Simulation summary

C10H14N4NiO10 (P-1) by rVV10 -> maximum spin magnetic moment on a single atom 1.602 Bohr magnetons
cubic AgTaO3, lattice parameters set to KTaO3 values by PET-OMat-S (machine-learned potential) -> G_VRH 79.58 GPa, E_Hill 209.0 GPa, C11 365.3 GPa, C12 96.79 GPa, C44 55.28 GPa, Poisson's ratio (Voigt–Reuss–Hill average) 0.313